Computed values

## Al₃B₃N₅P in Cm, monoclinic
rev-vdW-DF2 results
remark: doubtful
reciprocal of the direction-averaged inverse hole effective mass: 0.555 m_e